r²SCAN with semicore states predicts that a Zn atom (bonded to 4 O at 1.90 to 2.09 Å) in amorphous phase of In-Ga-Zn-O with 3:2:1 cation stoichiometry (no defects, quench #6) (remark: such values missed their lab check; a learned potential made the glass) has a C_Q (e²qQ/h) of ⁶⁷Zn of 22.5 MHz.
r²SCAN+rVV10 predicts that a freestanding ZrO2 membrane with (011) faces and 8 cation layers, derived from the polar oIII polymorph (Pca2_1) (top and bottom surfaces each with 3 NH replacing oxygen per 38 Å² cell, polar direction c) (remark: not checked against measurements; includes the effect of the field from its faces' net charge; the bare film is only metastable) has a reaction energy relative to the bare film per O replaced by NH, with NH3 consumed and H2O released (negative if favorable) of 0.966 eV.
HSE06 on r²SCAN geometries gives an O atom (bonded to 2 In and 1 Zn; 2.90 Å from the defect) at an O vacancy with one H 2.5 Å away (charge -1; as H on metal; the missing O was bonded to 2 In and 2 Zn; the metals nearest to the vacant site are In at 1.7 Å, Zn at 1.8 Å, In at 2.1 Å, Zn at 2.3 Å and Ga at 3.4 Å) in low-density amorphous structure of InGaZnO4 at 5.24 grams per cubic centimetre (remark: such values missed their lab check; a learned potential made the glass; it may ionize in a larger cell; metals trap two of the electrons, and in HSE06 such forms are almost never as stable as charge +1) a ¹⁷O QCC (C_Q) of 6.15 MHz.
LAK with a full core hole on r²SCAN geometries gives an O atom (neighbours Ga at 1.82 Å (which has 4 O), Ga at 1.89 Å (4 O), Ga at 2.12 Å (5 O); 2.59 Å from the defect) at an O vacancy (charge 0; the missing O was bonded to 3 Ga; nearest metals Ga at 1.4 Å, Ga at 1.7 Å, Ga at 2.1 Å, Ga at 3.1 Å and Ga at 3.6 Å) in amorphous indium-gallium oxide (1:5 In:Ga) (remark: such values missed their lab check; a learned potential made the glass) a shift in the O K-edge absorption threshold with respect to the same atom without the defect of -1.38 eV and a centre-of-gravity shift of the O K-edge absorption spectrum with respect to the same atom in the defect-free cell of -0.01 eV.